First-principles data

Within PBEsol on HSE06 geometries, a carbon–fluorine defect pair (C_{O}–F_{O}) in alpha-alumina (R-3c, #167) (charge 0, spin 1/2, about C1 symmetry, nucleus: Al with 4 O at 1.82 to 2.08 Å and 1 C at 1.97 Å, 1.97 Å from the atom with the most spin) is found to have a ²⁷Al quadrupolar coupling constant of -11.2 MHz and a ∫(ρ↑ − ρ↓) dV over the atom's Voronoi cell of 0.040 electrons.
A carbon–calcium defect pair (C_{N}–Ca_{Al}) in aluminum nitride (AlN) (charge +1, spin 1/2, about Cs symmetry, nucleus: Al with 4 N at 1.85 to 1.91 Å, 1.91 Å from the atom with the most spin, mean of 2 alike) was studied in HSE06 (remark: this charge is never the stable one; the sign means little, as η is near 1), where its ²⁷Al quadrupolar coupling constant equals 6.38 MHz and its η_Q equals 0.90.